Al₄In₂N₃Sb₃ [P3m1] was studied in DFT-PBEsol, where its density of states within about 0.4 eV of the Fermi level equals 0.353 states/eV per atom.
Within vdW-DF2, Au6Sn2Bi3Sb [Amm2] is found to have a density of states within about 0.4 eV of the Fermi level of 0.432 states/eV per atom.
Ta2Pt2Se5Te3 [P3m1] was studied in optB88-vdW, where its density of states within about 0.4 eV of the Fermi level equals 0.472 states/eV per atom.
Nb₂O₁₂Y₅ [C2/m] (under biaxial strain of +1% in the (001) plane) was studied in DFT-r2SCAN, where its density of states within about 0.4 eV of the Fermi level equals 0.085 states/eV per atom, its energy relative to the unstrained cell equals 2.269 meV/atom and its mean in-plane stress, positive in tension equals 2.921 GPa.
Within DFT-PBEsol, CaTiIrAl [P-42m] (remark: doubtful) is found to have a density of states within about 0.4 eV of the Fermi level of 0.436 states/eV per atom.
Pd6AgAuZn4 [I4/mmm] was studied in DFT-PBEsol, where its density of states within about 0.4 eV of the Fermi level equals 0.242 states/eV per atom.
Within HSEsol, La₂NiSb [Pnma] is found to have a density of states within about 0.4 eV of the Fermi level of 0.593 states/eV per atom.
TaAlRu [Pmma] was studied in DFT-PBEsol, where its density of states within about 0.4 eV of the Fermi level equals 0.624 states/eV per atom, its shear modulus (Hill average) equals 80.46 GPa, its Young's modulus (Hill average) equals 212.2 GPa, its Poisson's ratio (Hill average) equals 0.319, its longitudinal speed of sound in a polycrystal equals 5.197 km/s and its transverse speed of sound in a polycrystal equals 2.680 km/s.
Nb6C5As [P-31m] was studied in DFT-PBEsol, where its density of states within about 0.4 eV of the Fermi level equals 0.472 states/eV per atom.
Within DFT-r2SCAN, Au₇In₂Ni₂ [C2/m] (fixed Au₇Ag₂In₂ cell) is found to have a density of states within about 0.4 eV of the Fermi level of 0.487 states/eV per atom, a spin polarisation near the Fermi level of -37.64 % and a largest spin moment on one atom of 0.820 μB.
Within DFT-PBEsol, Sr2YScAg4Zn4 [C2/m] (+3.38% shear strain between [001] and [010]) is found to have a density of states within about 0.4 eV of the Fermi level of 0.723 states/eV per atom, an energy relative to the unstrained cell of 1.364 meV/atom and a shear stress of 0.652 GPa.
Within rev-vdW-DF2, Pt₃S₃Se₇Ti₂ [P3m1] (shear strain of +5.4% between the [112̄0] and [11̄00] directions) is found to have a density of states within about 0.4 eV of the Fermi level of 0.325 states/eV per atom, an energy relative to the unstrained cell of 9.090 meV/atom and a shear stress of 2.607 GPa.
IrMn [P4/mmm] (shear strain of +3.6% between the [110] and [001] directions) was studied in DFT-r2SCAN, where its density of states within about 0.4 eV of the Fermi level equals 1.107 states/eV per atom, its energy relative to the unstrained cell equals 8.530 meV/atom and its shear stress equals 5.524 GPa.
C₈MoNb₄Si₃ [P3m1] (under biaxial strain of +0.8% in the (0001) plane) was studied in DFT-r2SCAN (remark: doubtful: the average over energy may be far from the value at the Fermi level itself, and can even change the other way), where its density of states within about 0.4 eV of the Fermi level equals 0.437 states/eV per atom.
Within DFT-r2SCAN, IrPbRhSc₃ [I4/mmm] (I4/mmm ordering, 80% unlike pairs) is found to have a density of states within about 0.4 eV of the Fermi level of 0.519 states/eV per atom and an energy relative to the I4/mmm order with 100% unlike pairs of 1.651 meV/atom.
ZrSn3S7Te [P3m1] (-1.6% uniaxial strain along [1-100]) was studied in vdW-DF2, where its density of states within about 0.4 eV of the Fermi level equals 0.193 states/eV per atom.
In₃MnNi₂ [P4/mmm] (external pressure of 3 GPa) was studied in DFT-PBEsol, where its density of states within about 0.4 eV of the Fermi level equals 0.536 states/eV per atom and its largest spin moment on one atom equals 3.106 μB.
Co₃Pt₅ [Cmmm] (magnetic moments reversed on every other (100) plane) was studied in SOGGA11, where its density of states within about 0.4 eV of the Fermi level equals 1.494 states/eV per atom, its largest spin moment on one atom equals 1.984 μB and its energy relative to the ferromagnetic start equals 41.82 meV per Co atom.
Within OFR2, Ag₃Au₈ [C2/m] (under biaxial strain of -1.5% in the (001) plane) is found to have a density of states within about 0.4 eV of the Fermi level of 0.269 states/eV per atom.
CsTe₅UZr [Pmma] (shear strain of +0.75% between the [001] and [010] directions) was studied in TM, where its density of states within about 0.4 eV of the Fermi level equals 0.578 states/eV per atom, its spin polarisation near the Fermi level equals 51.37 % and its largest spin moment on one atom equals 2.013 μB.
Co₃Mn₅Nb₃Zn [P3m1] (+0.75% uniaxial deformation along [0001]) was studied in OFR2, where its density of states within about 0.4 eV of the Fermi level equals 1.073 states/eV per atom, its spin polarisation near the Fermi level equals -5.61 % and its largest spin moment on one atom equals 1.378 μB.
Within optPBE-vdW, Fe₂La₄OsRhSi₈ [Cm] (under biaxial strain of +1.5% in the (001) plane, other dimensions fixed) is found to have a density of states within about 0.4 eV of the Fermi level of 0.557 states/eV per atom, an energy relative to the unstrained cell of 6.974 meV/atom and a mean in-plane stress, positive in tension of 3.888 GPa.
Within v2-sregTM, Ge3Si6C5 [R3m] (at 2 GPa) is found to have a density of states within about 0.4 eV of the Fermi level of 0.247 states/eV per atom.
Within OFR2, Sc2Re2BC2 [P1] is found to have a density of states within about 0.4 eV of the Fermi level of 0.398 states/eV per atom.
Mg2In3MnS8 [R-3m] (at 1 GPa) was studied in DFT-PBEsol, where its density of states within about 0.4 eV of the Fermi level equals 0.178 states/eV per atom, its spin polarisation near the Fermi level equals 57.04 % and its largest spin moment on one atom equals 3.629 μB.
Within rMS-RPBEl, Zr2Ni12Si7 [P-3] is found to have a density of states within about 0.4 eV of the Fermi level of 0.512 states/eV per atom.
TaIr3 [Pmmn] was studied in DFT-HSE06, where its density of states within about 0.4 eV of the Fermi level equals 0.426 states/eV per atom, its shear modulus (Hill average) equals 207.1 GPa, its Young's modulus (Hill average) equals 521.1 GPa, its highest zone-centre vibration of the computed cell equals 197.0 cm⁻¹, its Poisson's ratio (Hill average) equals 0.258 and its longitudinal speed of sound in a polycrystal equals 5.449 km/s.
CdMgRh₈Sn₂Zn₄ [I4/mmm] was studied in DFT-HSE06, where its density of states within about 0.4 eV of the Fermi level equals 0.268 states/eV per atom.
MnNi₁₂Pt₃ [P4/mmm] was studied in optB88-vdW, where its density of states within about 0.4 eV of the Fermi level equals 1.457 states/eV per atom, its spin polarisation near the Fermi level equals -36.29 % and its largest spin moment on one atom equals 3.271 μB.
Within DFT-r2SCAN, BaCo₄P₈Sr [P4/mmm] (under biaxial strain of +3% in the (001) plane) is found to have a density of states within about 0.4 eV of the Fermi level of 0.518 states/eV per atom and a mean in-plane stress, positive in tension of 6.005 GPa.
Within DFT-r2SCAN, NbRu₃Ta [I4mm] is found to have a density of states within about 0.4 eV of the Fermi level of 0.634 states/eV per atom and an energy relative to the Cmcm order of -0.472 meV/atom.
Ge3Pb8C [P3m1] was studied in r2SCAN+rVV10, where its density of states within about 0.4 eV of the Fermi level equals 0.279 states/eV per atom.